Pd2Cd5Ag intermetallic (Cmmm) by AM05 (remark: doubtful: it includes the strain energy of another functional's geometry) => formation energy -0.2 eV/atom
Hg2CdZnTe4 (mercury cadmium zinc telluride) (I-4) by PET-OMAD-S (machine-learned potential) => formation energy -0.3 eV/atom
Ag3Cu intermetallic (I4/mmm) by HSE06 hybrid DFT (remark: doubtful: it includes the strain energy of another functional's geometry) => formation energy 0.1 eV/atom
Ba2MgO2I2 (I4/mmm) by PBEsol+D3(BJ) (remark: doubtful: it includes the strain energy of another functional's geometry) => formation energy -2.5 eV/atom